{"compound": "Rb2TaSCl5", "space_group": "I4mm", "method": "r²SCAN+rVV10", "cohesive energy with spin-orbit coupling [eV/atom]": 4.03}
{"compound": "NbRh2Pt6", "space_group": "C2/m", "method": "r²SCAN", "cohesive energy with spin-orbit coupling [eV/atom]": 5.64}
{"compound": "NbIrZn2", "space_group": "F-43m", "method": "r²SCAN", "cohesive energy with spin-orbit coupling [eV/atom]": 4.28}